Calculated properties

r²SCAN predicts that SnGe (P3m1) (remark: without LO-TO splitting) has a highest optical phonon frequency at Γ of 238 1/cm.
SevenNet-l3i5 (machine-learned potential) gives the cadmium zinc telluride Cd3Zn4Te7 (R3m) an elastic stiffness coefficient c44 of 13.46 GPa, a Poisson's ratio (Voigt–Reuss–Hill average) of 0.323, a vL (polycrystal) of 3.296 km/s, an aggregate shear-wave velocity VS of 1.686 km/s and a Debye temperature (elastic) of 176.3 K.
PET-OMAD-S (machine-learned potential) gives the titanium tantalum vanadium carbide TiTa2VC2 (Pm) a bulk elastic modulus of 204 GPa.
PET-OMat-S (machine-learned potential) predicts that Hg1 Pb4 S1 Te4 (R-3m) (remark: without LO-TO splitting) has a highest optical phonon frequency at Γ of 170 1/cm.
rVV10 predicts that B2 In1 N4 Sc1 (I-42m) (remark: doubtful: it includes the strain energy of another functional's geometry) has a formation energy of -0.44 eV/atom.
MACE-MPA-0 (machine-learned potential) gives Be2GeSiP4 (I-4) a formation energy of -0.34 eV/atom.
r²SCAN gives the beryllium cadmium sulfide BeCd4S5 (I-4m2) a crystal density of 4.495 g/cm³, an average nearest-neighbor distance of 2.435 Å, a lattice parameter a of 3.951 Å, a unit-cell parameter c of 29.30 Å and a mean distance between the cadmium site and the 4 closest atoms of 2.526 Å.
r²SCAN gives PbZn3SeTe3 (Pmm2) (on the lattice of PbCd3SeTe3) a softest optical mode frequency at q = 0 (negative if unstable) of 38.37 1/cm, a mean electronic dielectric constant ε∞ of 8.064 and a directionally averaged long-wavelength refractive index of 2.840.
PBEsol predicts that Pb4ZnS5 (I-4m2) has a me* of 0.56 m_0.
PBEsol predicts that zircon-type scandium orthophosphate (I41/amd) has a Tr(κL)/3 at room temperature of 15.62 W/mK, a κL perpendicular to c at room temperature of 12.93 W/mK, a c-axis phonon thermal conductivity κph at room temperature of 21.00 W/mK and a directionally averaged lattice thermal conductivity at room temperature without isotope scattering of 15.64 W/mK.
PBEsol predicts that the calcium lead hafnium oxide CaPbHf2O6 (Imm2) has a volume of 13.2 A^3/atom.
r²SCAN gives Br5 Mo1 Na2 O1 (I4mm) (remark: not the ground state; doubtful: it relaxed to a cell whose proportions differ from the given one's by over 8%) a softest optical mode frequency at q = 0 (negative if unstable) of -44.64 1/cm.
r²SCAN gives the Mg-Cd-Sn-Bi compound MgCdSn2Bi4 (I-4) a formation energy of 0.00 eV/atom.
AM05 predicts that the Cr-W compound CrW2 (C2/m) (remark: doubtful: it includes the strain energy of another functional's geometry) has a formation energy of 0.09 eV/atom.
PBEsol predicts that Mg2 Pb3 S3 Se2 (R-3m) (+2% biaxial strain in the (10-10) plane, other dimensions held) has an energy difference ΔE with respect to the unstrained lattice of 8.105 meV per atom and an avg. in-plane stress (+ = tension) of 2.637 GPa.
SCAN+rVV10 predicts that I1 P1 Te1 (P3m1) has a volume of 29.6 A^3/atom.
rev-vdW-DF2 predicts that AsSCl (P3m1) has a formation energy of -0.49 eV/atom.
HSE06 gives Ba1 C4 Ca1 N4 S4 (C2) a calculated bandgap energy of 4.70 eV.
HSE06 predicts that C2 Ga1 Se1 Ti4 (P-6m2) has a formation energy of -1.05 eV/atom.
r²SCAN gives the magnesium lanthanum gold germanide MgLaAuGe2 (I-4m2) a crystal density of 7.931 g/cm³, an average nearest-neighbor distance of 2.728 Å, a lattice parameter a of 4.329 Å, a unit-cell parameter c of 11.30 Å and a mean distance between the gold site and the 4 closest atoms of 2.679 Å.
HSE06 gives FeMn3B2 (Fmm2) (+2% biaxial strain in the (001) plane) a calculated bandgap energy of 0.00 eV.
MS-B86bl gives C1 Ge2 (I-4m2) a formation energy of 0.53 eV/atom.
HSE06 gives Li3BiTe4 (Cmmm) an electronic DOS in a window of about ±0.2 eV centered on the Fermi energy of 0.156 states/eV per atom.
r²SCAN gives the Bi-Cu-Sn compound BiCu2Sn4 (R-3m) a volume of 24.0 A^3/atom.
optB88-vdW gives Al3 As4 Ga2 P1 (Imm2) (at 0.5 GPa) a calculated bandgap energy of 1.24 eV.
CHGNet 0.3.0 (machine-learned potential) gives CaAlGa3O7 (P1) (+1% uniaxial strain along [010]) (remark: without LO-TO splitting) a highest optical phonon frequency at Γ of 796 1/cm.
SevenNet-0 (machine-learned potential) predicts that Al3 As2 Cu1 Se2 (P-4m2) has a shear modulus (VRH average) of 27.34 GPa, a Young's modulus (Voigt–Reuss–Hill average) of 72.16 GPa, an elastic stiffness coefficient c11 of 110.7 GPa, an elastic stiffness coefficient c12 of 38.07 GPa, an elastic stiffness coefficient c13 of 53.25 GPa and an elastic stiffness coefficient c33 of 90.10 GPa.
PBEsol predicts that LuTi2Mn3 (P4/mmm) (remark: without LO-TO splitting) has a highest optical phonon frequency at Γ of 247 1/cm.
PBEsol predicts that Be1 H1 P1 Sr1 (P3m1) has a calculated direct band gap of 2.333 eV.
r2SCAN+SOC gives the potassium silver antimonide K2AgSb (Cmcm) (-2.25% uniaxial strain along [100], other dimensions held) a calculated direct band gap of 1.579 eV.
r²SCAN predicts that MgCu2SiTe4 (I-42m) has a me* of 0.35 m_0.
optPBE-vdW gives Dy2CuAu (Fm-3m) (+3% shear strain between [110] and [001]) a magnetic moment of 2.32 μ_B/atom.